Ga3Al (#8) by r2SCAN meta-GGA -> ρ(300 K) 16.4 μΩ-cm